The (301) surface plane of Nd2 Sc1 Si2 (P4/mbm) was studied in r2SCAN, where its specific surface energy equals 1.32 J/m².

C2/c BiO2(111) on P-3m1 ZrSe2(0001) was studied in r2SCAN+rVV10, where its separation work equals 0.263 J/m², its shortest nearest-neighbour distance across the interface equals 1.78 angstrom and its interface dipole barrier equals 0.993 eV.

Fm-3m Pb(100) on Pnma SrH2(100) was studied in r2SCAN+rVV10, where its shortest nearest-neighbour distance across the interface equals 2.14 angstrom and its interface dipole barrier equals 0.475 eV.

Within HSE06 with r2SCAN's spin-orbit shift, a WS$_{2}$/PdS$_{2}$ van der Waals heterostructure is found to have a calculated bandgap of PdS$_{2}$ of 2.21 eV and a calculated bandgap of WS$_{2}$ of 2.04 eV.

Within r2SCAN+rVV10, a hexagonal LaCu$_{2}$(10-11)/orthorhombic NiSi(011) junction is found to have a separation work of 3.15 J/m², a shortest nearest-neighbour distance across the interface of 2.31 angstrom and a Φ(LaCu$_{2}$) − Φ(NiSi) of -1.91 eV.

cubic YB$_{6}$(111)/cubic AlAs(110) was studied in r2SCAN+rVV10 with HSE06 band edges (remark: this method failed a lab check: a barrier's change between two metals on one substrate), where its n-type SBH equals 0.751 eV and its p-type SBH equals 1.23 eV.

a rutile RuO$_{2}$(101)/orthorhombic BaCO$_{3}$(100) junction was studied in r2SCAN+rVV10 (remark: this method failed a lab check: work of separation), where its separation work equals 0.995 J/m².

Within r2SCAN+rVV10, W(110)/Al-terminated 211 MAX-type Ti$_{2}$AlN(0001) is found to have an ideal work of separation (W$_{sep}$) of 4.84 J/m², a W$_{adh}$ (upper limit 2 × metal surface energy) of 4.84 J/m², a contact angle θ of 76.3 deg and an interfacial spacing d of 2.17 angstrom.